Calculated properties

ωB97M-V//ωB97X-D3(BJ) run on gaseous Zn(OSiMe3), name: (trimethylsiloxo)zinc finished: Zn 4s share of the orbital emptied by vertical ionization = 67 %, O 2p share of the orbital emptied by vertical ionization = 16 %, share of the orbital emptied by vertical ionization that lies outside the free atoms' occupied shells = 12 %, root-mean-square radius of the orbital emptied by vertical ionization = 1.9 Å
ωB97M-V//ωB97X-D3(BJ) run on gaseous Zn(nBu), name: butylzinc finished: Zn 4s share of the orbital emptied by vertical ionization = 48 %, C 2p share of the orbital emptied by vertical ionization = 30 %, C 2s share of the orbital emptied by vertical ionization = 5 %, share of the orbital emptied by vertical ionization that lies outside the free atoms' occupied shells = 13 %, root-mean-square radius of the orbital emptied by vertical ionization = 2.0 Å
ωB97M-V//ωB97X-D3(BJ) run on gaseous ZnEt, name: ethylzinc finished: Zn 4s share of the orbital emptied by vertical ionization = 48 %, C 2p share of the orbital emptied by vertical ionization = 30 %, C 2s share of the orbital emptied by vertical ionization = 5 %, share of the orbital emptied by vertical ionization that lies outside the free atoms' occupied shells = 13 %, root-mean-square radius of the orbital emptied by vertical ionization = 2.0 Å
ωB97M-V//ωB97X-D3(BJ) run on gaseous Zn(MeCp), name: (methylcyclopentadienyl)zinc finished: Zn 4s share of the orbital emptied by vertical ionization = 83 %, C 2p share of the orbital emptied by vertical ionization = 8 %, share of the orbital emptied by vertical ionization that lies outside the free atoms' occupied shells = 7 %, root-mean-square radius of the orbital emptied by vertical ionization = 1.8 Å